{"formula": "Ruddlesden–Popper Ba3Zr2O7", "xc": "r2SCAN+rVV10", "net magnetization [μB/atom]": 0.00}
{"formula": "Co4NiPd", "sg": "Amm2", "xc": "r²SCAN", "net magnetization [μB/atom]": 1.40}
{"formula": "WOCl3", "sg": "P4_2/n", "xc": "r2SCAN+rVV10", "net magnetization [μB/atom]": 0.00}
{"formula": "MnCrO4", "sg": "P2/c", "xc": "r2SCANh", "calculated bandgap [eV]": 1.39}
{"formula": "RbInTe3", "sg": "P21/c", "xc": "r2SCAN+rVV10", "density [g/cm³]": 4.78, "E_hull (compound itself excluded from the hull) [meV per atom]": 63, "E_coh per atom [eV atom⁻¹]": 2.85}
{"formula": "Mn2Os", "sg": "Fd-3m", "xc": "GGA-PBE", "density [g/cm³]": 14.01, "E_hull (compound itself excluded from the hull) [meV per atom]": 59, "E_coh per atom [eV atom⁻¹]": 5.36, "Fermi-level density of states [per eV per atom]": 1.13}
{"formula": "monoclinic perovskite BiMnO3", "sg": "C2/c", "case": "gap: HSE06, wavelength: 589, thickness: 500", "xc": "an independent-particle absorption spectrum (r2SCAN+U, shifted to HSE06's gap)", "calculated absorption onset offset E_onset − Eg [eV]": 0.08, "n at 589 nm": 2.98, "birefringence at a wavelength of 589 nm": 0.289}
{"formula": "MgTi2B6", "sg": "R-3m", "xc": "GGA-PBE", "density [g/cm³]": 3.85, "E_coh per atom [eV atom⁻¹]": 6.20, "Fermi-level density of states [per eV per atom]": 0.30}